Computed values

Calculations on RuNiCu (P3m1) with r2SCAN+SOC yield a D(E) averaged from about 0.4 eV below to about 0.4 eV above EF of 1.136 states/eV per atom.
With HSE06+BSE, we obtain for the BaMgS2 (0 0 1) surface (Pnma) (6.9 Å thick film) an EB of the lowest-lying direct exciton of 1.087 eV and an excitation energy of the lowest-lying bright excitonic state of 2.746 eV.
Calculations on PbGe3SSe3 (Cm) with LDA yield a volume per atom of 22.3 A^3/atom.
Calculations on Ni4Cu3Al (Pmm2) with SOGGA yield a D(E) averaged from about 0.4 eV below to about 0.4 eV above EF of 0.805 states/eV per atom.